Computed values

crystal & symmetry & case & theory & remark & result \\
\hline
HfF4(100) & - & ligand transfer F* + SiBr4 → Br* + SiFBr3, which hands Br to a top Hf atom (originally bonded to 6 F), 1.52 nm² cell & HSE06-D3(BJ)//r²SCAN+rVV10 & not checked against measurements & E(most strongly bound state found) − E(separated reactants) -0.86 eV \\
wurtzite AlN & - & K replacing Al, charge -2, atom: Al with 5 N at 1.92 to 2.19 Å, 4.6 Å from the defect & PBEsol ΔSCF on r²SCAN geometries & such values missed their lab check, which had only other elements & Al 2p core-level shift (CLS) referenced to the ideal bulk crystal -0.61 eV \\
O vacancy near the interface of the (001) face of monoclinic HfO2 on amorphous SiO2 & - & z = 0.6 Å into amorphous SiO2, with z = 0 at interface 1 & hybrid DFT (HSE06) & one site in one model; this method missed its lab check & defect level (+2/0) measured from the valence band edge of monoclinic HfO2 4.13 eV; defect level (0/-1) measured from the valence band edge of monoclinic HfO2 5.54 eV \\
gaseous HfH3F & - & - & ωB97X-D3(BJ) & - & μ 0.53 D \\
intact O2 molecule in the interstitial space of amorphous In–Ga–Zn oxide (In/Ga/Zn = 2/1/3) & - & void-adjacent site whose q = 0 configuration is triplet O2 bound end-on to Zn, O–Zn = 2.39 Å, distal O not metal-bound & hybrid DFT (HSE06) & a learned potential made the glass; not checked against measurements, and a related check on crystals missed; one site in one model; includes a lasting rearrangement of the glass & effective two-electron correlation energy (U_eff) 0.07 eV \\
rutile-phase TiO2 containing 1 Y and 1 V in place of Ti atoms per 16 formula units & - & stress-free Cm structure, most stable atomic arrangement found, ideal rutile cell setting (a ≤ b) & DFT (PBEsol) & not checked against measurements; the rutile cell can't hold a distortion that may lower it; its symmetry isn't settled; undoped rutile TiO2 comes out much too soft; includes local shifts around the defects & site-averaged Ti polar displacement δ_a 0.019 Å; average polar displacement of Ti along b 0.019 Å; average c-axis polar displacement of titanium atoms 0.026 Å \\
interstitial H in amorphous In-Y-O with an In/Y atomic ratio of 5/1 & - & - & HISS & a learned potential made the glass; not checked against measurements & standard deviation over sites of the lowest single-hop barrier for proton transfer to another O, charge +1 0.28 eV \\
amorphous La2Hf2O7 & - & reaction La-O + H2O → La-OH + H-O of one molecule with one La-O bond, lowest found in a search over such bonds & r²SCAN on r²SCAN+rVV10 geometries & barely checked against measurements; a learned potential made the glass; probably about 0.2 eV too low, to judge by coupled cluster on molecules; the search is unsure in glasses with a metal; the attacked bond doesn't fully break; the energy may include a settling of the glass & reaction barrier measured from the free molecule and the empty glass -0.70 eV \\
zinc-blende Si0.5Ge0.5 & #216 & Co replacing Si, an ordered alloy, charge -1, spin 1, about Cs symmetry, nucleus: Co with 4 Ge at 2.36 to 2.41 Å, part of the defect and with the most spin & PBEsol on HSE06 geometries & - & Voronoi spin population of the atom 1.355 electrons \\
an extra Zn atom in amorphous Ti42Si8N50 & - & relaxed from the largest voids, mean over sites & PBEsol on r²SCAN geometries & the same calculation in r2SCAN missed its lab check; a learned potential made the glass; the glass settled further at some sites; other atoms move most in some hops; some hops don't start from their lowest state; single hops understate the barrier to diffusion & energy barrier of the most facile single hop 1.76 eV; E_sol at the saddle point of the easiest hop, referenced to bulk Zn 2.11 eV \\
rhodium silicide Rh2Si & #62 & Co2Si prototype, b < a < c setting, [100] tensile loading, other stresses relaxed to zero & RPBE & not checked against measurements & engineering tensile strain at peak stress 20 % \\
a free-standing (101) film of 8 cation layers cut from polar orthorhombic (Pca21) Hf0.5Zr0.5O2 & - & polar axis c, Hf and Zr in alternate planes, with 2 × (OH⁻ added on the positive face and H⁺ added on the negative face) per 37 Å² cell & r²SCAN on r²SCAN+rVV10 geometries & not checked against measurements; includes the effect of the field from its faces' net charge; the bare film is only metastable; it may have no barrier to the lower form; only metastable & formation energy per pair of surface charges from the clean film and H2O (negative when energetically favoured) -1.827 eV \\